Calculations on InAu5 (P4/mmm) with PBEsol yield a formation enthalpy of -0.06 eV/atom.
With LDA, we obtain for VCu3Se2Te2 (R3m) (remark: doubtful: it includes the strain energy of another functional's geometry) a formation enthalpy of -0.15 eV/atom.
With r2SCAN, we obtain for Hf2AgCuK2S6 (Amm2) a formation enthalpy of -1.41 eV/atom.
With PET-OMAD-S (machine-learned potential), we obtain for SnAg2CaTe4 (I-42m) a formation enthalpy of -0.38 eV/atom.
With mBEEF, we obtain for In3PtNi (P2/m) (remark: doubtful: it includes the strain energy of another functional's geometry) a formation enthalpy of -0.39 eV/atom.
With BEEF-vdW, we obtain for Pd2ZrGe3 (I4/mmm) (remark: doubtful: it includes the strain energy of another functional's geometry) a formation enthalpy of -0.35 eV/atom.
With r2SCAN, we obtain for Ni3PtZr2Si4 (P-4m2) a formation enthalpy of -0.88 eV/atom.
With PBEsol, we obtain for Mo4Nb2Ti (R3m) a formation enthalpy of 0.27 eV/atom.
With HSE06, we obtain for LaBiTe (P4/nmm) (remark: doubtful: it includes the strain energy of another functional's geometry) a formation enthalpy of -1.42 eV/atom.
With r2SCAN, we obtain for molybdenum diphosphide (C2/m) a formation enthalpy of -0.52 eV/atom.
With RPA@r2SCAN, we obtain for AlFe2S2 (I4/mmm) a formation enthalpy of -0.18 eV/atom.
Calculations on Nb4Ta3Hf (I4/mmm) with GAM (remark: doubtful: it includes the strain energy of another functional's geometry) yield a formation enthalpy of 0.06 eV/atom.
Calculations on HfWO4 (I41md) with r2SCAN yield a formation enthalpy of -2.82 eV/atom.
With LDA, we obtain for CuIn3O (P4/mbm) a formation enthalpy of -0.18 eV/atom.
With PBEsol, we obtain for Pb2Zn2SbPAs2 (P1) a formation enthalpy of 0.06 eV/atom.
With PET-MAD-S 1.6 (machine-learned potential), we obtain for SnCdPb2Se4 (P3m1) a formation enthalpy of -0.47 eV/atom.
Calculations on In2ZnMg3P2N8 (P1) with HSE06 (remark: doubtful) yield a formation enthalpy of -0.64 eV/atom.
With LDA, we obtain for IrMn2Al3 (P4/mmm) (remark: doubtful: it includes the strain energy of another functional's geometry) a formation enthalpy of -0.45 eV/atom.
Calculations on WCrNb (P-4m2) with r2SCAN yield a formation enthalpy of 0.16 eV/atom.
Calculations on PbCu2BeSe4 (Aem2) with HSE06 (remark: doubtful: it includes the strain energy of another functional's geometry) yield a formation enthalpy of -0.42 eV/atom.
With r2SCAN, we obtain for TaNi2LuO6 (R3) a formation enthalpy of -2.52 eV/atom.
With TM, we obtain for Ni3CoSi2 (P-6m2) (remark: doubtful: it includes the strain energy of another functional's geometry) a formation enthalpy of -0.57 eV/atom.
With PBEsol, we obtain for BiGdSO2 (Cm) a formation enthalpy of -1.87 eV/atom.
Calculations on Cu6Ta7 (R-3m) with PET-MAD-S 1.6 (machine-learned potential) yield a formation enthalpy of 0.01 eV/atom.
Calculations on SnNi2PtSc4 (R-3m) with MACE-MPA-0 (machine-learned potential) yield a formation enthalpy of -0.68 eV/atom.
With rMS-RPBEl, we obtain for CuCo6Ti5 (Immm) (remark: doubtful: it includes the strain energy of another functional's geometry) a formation enthalpy of -0.34 eV/atom.
Calculations on AuPd (Fd-3m) with PBEsol yield a formation enthalpy of -0.06 eV/atom.
Calculations on Ga2Co3IrMn2 (P-4m2) with r2SCAN yield a formation enthalpy of -0.34 eV/atom.
With PET-MAD-S 1.6 (machine-learned potential), we obtain for Ga2ScYN4 (I-4m2) a formation enthalpy of -1.05 eV/atom.
With revTPSS, we obtain for GaPtMg (P-6m2) (remark: doubtful: the cell isn't fully relaxed) a formation enthalpy of -0.63 eV/atom.
Calculations on Ga5NiLa3 (P-62m) with PBEsol yield a formation enthalpy of -0.60 eV/atom.
Calculations on HgCu2GeSeS2Te (Cm) with PBEsol yield a formation enthalpy of -0.22 eV/atom.